Calculated properties

Formula  Space group  Method  Bulk modulus [GPa]
NiTi11O24  Immm  r²SCAN+U  233